With r2SCAN, we obtain for Bi$_{2}$NiMn$_{6}$ [P-62m] ((10-10) plane strained biaxially by -2%) a magnetic moment of 0.05 μB per atom.

With PBEsol, we obtain for Al$_{3}$Fe$_{5}$ [Im-3m] ((001) plane strained biaxially by +1%) a magnetic moment of 0.56 μB per atom.

Calculations on CuCo$_{4}$Ti [F-43m] with mBEEF (remark: doubtful) yield a magnetic moment of 0.84 μB per atom.

With HSE06, we obtain for Fe$_{3}$Ta$_{2}$Zr [P4/mmm] (AFM, alternating (100) planes) a magnetic moment of 0.01 μB per atom.

With PBEsol, we obtain for NbRuCoAl9 [R3] a magnetic moment of 0.12 μB per atom.

Calculations on Co$_{4}$RuMo [F-43m] with PBEsol (remark: doubtful) yield a magnetic moment of 0.92 μB per atom.

Calculations on PbFe$_{2}$ [P-3m1] with PBEsol yield a magnetic moment of 1.52 μB per atom.

Calculations on RbMnSb [P4/nmm] with LDA (remark: not the ground state) yield a magnetic moment of 1.32 μB per atom.